Simulation summary

O8 Si1 Zr3 (space group P-43m, cubic), vanadium at the Si position, 1 in every 4 substituted | PBE+U | net spin magnetisation per cell 1 μB | largest single-site spin moment (m_max) 1.021 μB
Ge1 O8 Sn3 (space group Pmmm, orthorhombic), P(O) (site 4 of 4), 1 in every 16 substituted | DFT-LDA | net spin magnetisation per cell 0.910 μB | largest single-site spin moment (m_max) 0.242 μB
Al2 La1 O6 Y1 (space group R32, rhombohedral), neutral V(Al), periodic cell with 40 atoms | GGA-PBEsol | net spin magnetisation per cell 3 μB | largest single-site spin moment (m_max) 0.327 μB
3C-SiC (space group F-43m), Bi substituting for Si, 1 in 16 | HSE06 hybrid DFT (remark: doubtful) | net spin magnetisation per cell 0.000 μB | largest single-site spin moment (m_max) 0.000 μB
Al5 Ga1 N6 (space group R3, rhombohedral), C(N) (site 4 of 4), 16.7% C substitution | PBEsol+D3(BJ) | net spin magnetisation per cell 0.987 μB | largest single-site spin moment (m_max) 0.188 μB
Hf1 O8 Si2 Zr1 (space group Cm, monoclinic), vanadium at the Si position (site 1 of 2), 1 in every 6 substituted | r2SCAN+D3(BJ)-ATM | net spin magnetisation per cell 1 μB | largest single-site spin moment (m_max) 0.705 μB
Hf1 S1 Se1, P(S) in a sheet, 8.33% P substitution | GGA-PBEsol | net spin magnetisation per cell 1 μB | largest single-site spin moment (m_max) 0.062 μB
2H-MoTe₂, neutral Teᵢ, periodic cell with 24 atoms | r2SCAN+rVV10 (remark: doubtful: the moment doesn't fit the electron count, so bands are partly filled on this k-mesh) | net spin magnetisation per cell 1.006 μB | largest single-site spin moment (m_max) 0.248 μB